Computed values

interstitial N at the Σ5 (310)[001] symmetric tilt grain boundary in CsCl-type RhAl, one solute atom per 0.84 nm² by RPBE (remark: not checked against measurements) → E_seg at the most stable site, relative to a bulk RhAl interstitial site (negative = bound) -2.44 eV
Si(111), with one H on each top Si atom, band of the Mo-Cl stretch of Cl bonded to Mo (mixed with the skeletal bend at Mo bonded to Cl, two O and Si; one mode per cell) at the reacting site after the step Si-H* + MoO2Cl2 → Si-MoO2Cl* + HCl, 1.2 nm² cell by r²SCAN+rVV10 (remark: not checked against measurements; this method's intensities are noisy on Si and Ge, and weak ones by twofold or more; the product may have lower forms) → integrated IR absorption intensity per cell, polarised along the surface normal 15 km/mol
bare Cu(111) versus methylated amorphous SiO2 (a model of SiOCH), with 2.8 Si-CH3 and 1.4 OH per nm², initial uptake of (2,4-dimethylpentadienyl)(ethylcyclopentadienyl)ruthenium after the inhibitor (dimethylamino)trimethylsilane (100 Pa; a layer with a one-molecule gap in each cell wherever it stays, which leaves SiOCH with none), precursor at 10 Pa by transition-state theory on rev-vdW-DF2//r²SCAN+rVV10 (no better than guessing on published processes) (remark: this method missed its lab check on sticking probabilities; first steps on ideal surfaces, not a film's selectivity; one patch of a glass that a learned potential made; the slab may have a lower form; this approach missed its lab check on selectivity; uptake on Cu(111) may be too high; uptake on SiOCH may be too low) → log10 of the ratio of the uptake rate on Cu(111) to that on SiOCH at 250 °C 3.9, log10 of the ratio of the uptake rate on Cu(111) to that on SiOCH at 350 °C 3.1
wurtzite aluminum nitride (space group No. 186), (Hᵢ + Hᵢ) complex, charge -1, spin 1/2, about C3v symmetry, nucleus: Al with 4 N at 1.87 to 1.90 Å, 3.67 Å from the atom with the most spin, mean of 3 alike by DD-PBE0 on HSE06 geometries (remark: this charge is never the stable one; the isotropic part lacks core polarization) → a_iso(²⁷Al) 3.63 MHz, ²⁷Al dipolar hyperfine coupling b (A_∥ = a_iso + 2b) 0.43 MHz